Simulation summary

Task: estimate the harmonic transition-state theory on RPBE//rev-vdW-DF2 result for the reaction Ni(CH3CH(CH2)CH3)Cl* → NiCl* + CH3CH(CH2)CH3* on Al/Ni-terminated NiAl(110).
Answer: log10 of the forward rate constant in s⁻¹ (200 °C) 3.5, log10 of the forward rate constant in s⁻¹ (300 °C) 5.1, log10 of the forward rate constant in s⁻¹ (400 °C) 6.3 and log10 of the backward rate constant in s⁻¹ (300 °C, per site at unit coverages) 9.3

Task: estimate the rev-vdW-DF2//r2SCAN+rVV10 result for the reaction O-H* + O-Zr(C5H5)(NMe2)2* → (O)2Zr(C5H5)(NMe2)* + HNMe2 (later ligand exchange; following O-H* + ZrCp(NMe2)3 → O-Zr(C5H5)(NMe2)2* + HNMe2; the grafted Zr is bonded to one O and two OH of the surface) on hydroxylated α-Al2O3(0001) with 15.3 bridging OH/nm² (1.37 nm² simulation cell) (remark: not checked against measurements).
Answer: reaction energy (to the separated products) 0.15 eV, reaction energy (to the separated products, at the best site found) -0.12 eV, reaction energy (to the adsorbed products, before desorption) -0.38 eV and desorption energy of the gaseous product 0.53 eV

Task: estimate the rev-vdW-DF2//r2SCAN+rVV10 result for the ligand transfer F* + SiCl4 → Cl* + SiFCl3, which hands Cl to a top Hf atom (originally bonded to 5 F and 1 O) on a-HfO2 with an areal fluorine density of 6.7×10¹⁴ cm⁻² (in-plane supercell area: 1.19 nm2) (remark: not checked against measurements; one patch of a glass that a learned potential made; the surface is metastable, as it has a lower form).
Answer: adsorption energy before reaction (negative if bound) -0.49 eV, reaction energy (from the separated reactants to the separated products) -0.22 eV, reaction energy (from the separated reactants to the adsorbed products, before desorption) -0.38 eV and desorption energy of the gaseous product 0.16 eV

Task: estimate the RPBE//r2SCAN+rVV10 result for the reaction ZrCl* + 3 F* → ZrF3Cl(g) at the added Zr atom (originally bonded to 6 F) on β-ZrF4(100) with one added ZrF4 unit (1.54 nm² cell) (remark: not checked against measurements).
Answer: desorption energy of the etch product -0.33 eV

Task: estimate the r2SCAN+rVV10//rev-vdW-DF2 result for chlorine abstraction by the Si-terminated NiSi2(111) surface (SiCl2N(C(CH3)(NCH(CH3)2))(CH(CH3)2)* → SiClN(C(CH3)(NCH(CH3)2))(CH(CH3)2)* + Cl*) (remark: not checked against measurements).
Answer: reaction energy (each species adsorbed separately) -0.41 eV

Q: What does PBEsol ΔSCF on r2SCAN geometries give for Ge on Si's site next to interstitial H in alpha-quartz SiO2 (space group P3221) (charge -1, atom: Ge with 3 O at 1.86 to 1.89 Å, part of the defect) (remark: such values missed their lab check)?
A: The core-level Ge 2p binding-energy shift (relative to Ge on Si's site at charge 0) is -3.23 eV.

Task: estimate the rev-vdW-DF2 result for CCHCCHC* dissociation into CCHC* and CHC* on Ru(0001) (remark: this method missed its lab check).
Answer: activation barrier from the adsorbed reactant 1.18 eV

Q: What does HSE06 give for a S interstitial defect in 4H-carborundum (lowest-energy structure on the migration pathway) (remark: a rival form or path lies close; not checked against measurements)?
A: The relaxation volume (charge 0) is 17.8 Å³.